{"compound": "Pd3PtIn4", "space_group": "Im-3m", "method": "linear response in r2SCAN", "electron-phonon coupling λ": 0.69}
{"compound": "In2ScSe4", "space_group": "R-3m, #166", "method": "linear response in r2SCAN", "electron-phonon coupling λ": 1.27}